DFT results

strontium borophosphate in P3$_{1}$21
functional: hybrid DFT (HSE06)
heat of formation: -2.8 eV atom⁻¹